Calculated properties

crystal; symmetry; case; functional; remark; result
CCr2N; P4/mmm; -; DFT-PBE; not the ground state; lowest zone-center optical phonon frequency (negative if imaginary) 104.0 1/cm
indium monotelluride; P63/mmc; in the unit cell of InSe; rev-vdW-DF2; -; lowest zone-center optical phonon frequency (negative if imaginary) 17.77 1/cm
delafossite ScCuO2; R-3m; -; DFT-PBEsol; -; "lowest zone-center optical phonon frequency (negative if imaginary) 134.7 1/cm; relative permittivity ε_r (electronic contribution, averaged over directions) 6.066; static refractive index n(0) averaged over directions 2.463"
Sc5InN6; C2/m; -; PET-MAD-S 1.6+D3(BJ) (machine-learned potential); -; lowest zone-center optical phonon frequency (negative if imaginary) 138.9 1/cm
ordered Si0.1875Ge0.8125; P3m1; -; DFT-PBE; -; lowest zone-center optical phonon frequency (negative if imaginary) 33.85 1/cm
ordered Sn0.125Si0.875C; Cm; -; PET-OMat-S+D3(BJ) (machine-learned potential); -; lowest zone-center optical phonon frequency (negative if imaginary) 121.6 1/cm
CsORb; F-43m; (001) plane strained biaxially by -1.5%, remaining dimensions unchanged; DFT-PBEsol; -; "lowest zone-center optical phonon frequency (negative if imaginary) 98.82 1/cm; relative permittivity ε_r (electronic contribution, averaged over directions) 4.116"
C; -; sheet; DFT-PBEsol; -; lowest zone-center optical phonon frequency (negative if imaginary) 878.3 1/cm
lanthanum yttrium oxide; P3m1; at p = 2.5 GPa; PET-OMat-S (machine-learned potential); -; lowest zone-center optical phonon frequency (negative if imaginary) 115.2 1/cm
InAlO3; P63/mmc; +1% biaxial strain in the (0001) plane; DFT-PBEsol; -; "lowest zone-center optical phonon frequency (negative if imaginary) 91.98 1/cm; relative permittivity ε_r (electronic contribution, averaged over directions) 3.982; static refractive index n(0) averaged over directions 1.996; birefringence n_∥ − n_⊥ relative to the optic axis -0.053"
As2B3Ga2InP4; P1; -; PET-MAD-S 1.6 (machine-learned potential); -; lowest zone-center optical phonon frequency (negative if imaginary) 95.50 1/cm
SiO2; P6222; +1.5% biaxial strain in the (10-10) plane; Vashishta (force field); -; lowest zone-center optical phonon frequency (negative if imaginary) -91.59 1/cm